| Crystal | Case | Method | e²qQ/h for ⁶⁹Ga [MHz] | Voronoi atomic spin population ρ [electrons] |
|---|---|---|---|---|
| alpha-GaN | Fe on the Ga site complexed with P on the N site (Fe_Ga–P_N), charge -1, spin 2, about Cs symmetry, nucleus: Ga with 4 N at 1.95 Å, 4.74 Å from the atom with the most spin | PBEsol on HSE06 geometries | 0.64 | 0.009 |